Compound & Space group & Case & Theory & Remark & Theoretical band gap [eV] & expt. \\
\hline
Li2CrSe2 & P-4m2, no. 115 & - & r²SCAN+rVV10 & - & 0.0 & - \\
LuCuNCl & P3m1, no. 156 & - & HSE06 hybrid DFT & - & 3.1 & - \\
Cd4HgS5 & Imm2 & +3% biaxial strain in the (001) plane & HSE06+D3(BJ) & - & 1.6 & - \\
ScInAl2O6 & R3, no. 146 & under biaxial strain of +2% in the (11-20) plane & HSE06 hybrid DFT & doubtful: the step to a band edge, which was taken from another method's bands, may not hold here & 5.1 & - \\
Ba2TiSnO6 & P4mm, no. 99 & - & PBE0 & - & 4.8 & - \\
Au3Se2 & Cmm2, no. 35 & same cell size and shape as Cu3Se2 & GGA-PBEsol & - & 0.0 & - \\
HfSSe & C2/m, no. 12 & shear strain of +2.25% between the [010] and [001] directions & HSE06@PBE & - & 1.1 & - \\
GeSi5 & I-4m2, no. 119 & - & GW (G0W0@PBE) & - & 1.0 & - \\
RuNbC2 & P-6m2, no. 187 & under 6 GPa & GGA-PBE & - & 0.0 & - \\
Ge5Si9 & R3m, no. 160 & uniaxial strain ∥ [0001]: +1.5% & HSE06 hybrid DFT & - & 1.0 & - \\
Si2SnGeO8 & Cmm2 & - & TPSS & - & 2.6 & - \\
Pb3ZrTi2O9 & Cmm2 & - & GGA-PBEsol & - & 2.1 & - \\
Hg2ZnTe3 & I-4m2 & - & rev-vdW-DF2 & - & 0.0 & - \\
B-tantalum pentoxide & C2/c, no. 15 & under biaxial strain of +1.5% in the (010) plane & r²SCAN+rVV10 & - & 3.4 & unstrained Ta2O5 (phase not stated): band gap = 3.9 eV \\
LaTi2S4I & P4/mmm & on the lattice of YTi2S4I & GGA-PBE & - & 0.0 & - \\
CaAgO2 & Cmme, no. 67 & uniaxial strain ∥ [001]: +2.4%, transverse dimensions constant & GGA-PBEsol & - & 0.0 & - \\